Computed values

Calculations on Cr3Te in Fm-3m with PBE (remark: doubtful) yield a net moment of 0.0 μB/atom.
With PBE, we obtain for FePd in C2/m a net moment of 1.6 μB/atom. Measurements on FePd (disordered fcc, Fm-3m) find a saturation moment per atom of 1.5 μB (298 K, atomically disordered).
With LDA, we obtain for I6TiV in P-31m (-0.5% axial strain in the [0001] direction) a net moment of 0.3 μB/atom.
With PBE, we obtain for Co2Fe3Ni in Cmmm a net moment of 2.1 μB/atom.
With PBE, we obtain for S3SrV in P6_3/mmc a net moment of 0.1 μB/atom.
Calculations on Hf2O8RuV in Cmm2 with PBEsol yield a net moment of 0.1 μB/atom.
With r2SCAN, we obtain for MnZnSe2 in P3m1 a net moment of 1.2 μB/atom.
With PBE, we obtain for NbO8Ti3 in C222 (shear strain of +3% between the [100] and [010] directions) a net moment of 0.0 μB/atom.
Calculations on MnAl2O4 in Fd-3m (on the lattice of MnV2O4) with PBEsol yield a net moment of 0.7 μB/atom.
With PBE, we obtain for Co7Mn in P4/mmm ((001)-plane biaxial strain: +2.4%, cell clamped out of plane) a net moment of 1.7 μB/atom.
Calculations on infinite-layer CaCoO2 in P4/mmm with PBE yield a net moment of 0.4 μB/atom.
With rev-vdW-DF2, we obtain for CrNbTe4 in P2/m (in the unit cell of CrVTe4) a net moment of 0.4 μB/atom.
With PBEsol, we obtain for CuMnRbS2 in I-4m2 (-0.5% (100) biaxial strain) a net moment of 0.0 μB/atom.
Calculations on CoPtRu2Si4 in Pm with PBE yield a net moment of 0.0 μB/atom.
With LDA, we obtain for CoCu6Pt in P-6m2 a net moment of 0.2 μB/atom.
With PBE+U, we obtain for F6MgRbV in Imma a net moment of 0.2 μB/atom.
With LDA, we obtain for Mn2STe in Cm a net moment of 0.0 μB/atom.
Calculations on Mn2PCl in R-3m (at 1.5 GPa) with PBE yield a net moment of 0.0 μB/atom.
With PBE, we obtain for ErFeNiSi2 in I-4m2 a net moment of 0.5 μB/atom.
Calculations on Co2Fe4NiPt in Amm2 (-1.2% axial strain in the [100] direction) with PBE yield a net moment of 1.9 μB/atom.
Calculations on CrO4Sn in Cmmm with BLYP yield a net moment of 0.3 μB/atom.
Calculations on NbO6RuSr2 in I4/m ((001)-plane biaxial strain: +1.5%, cell clamped out of plane) with PBEsol yield a net moment of 0.1 μB/atom.
With r2SCAN, we obtain for cementite-type CCo3 (-3.6% axial strain in the [100] direction) a net moment of 0.9 μB/atom.
With HSE06, we obtain for LiNa2Ni3O6 in P-1 (-3% (010) biaxial strain) a net moment of 0.2 μB/atom.